DFT results

We ran WC on HfZr3Se4H8 in R3m and found that its mixing enthalpy with respect to R3m HfSeH2 and R3m ZrSeH2 is -0.285 meV per atom.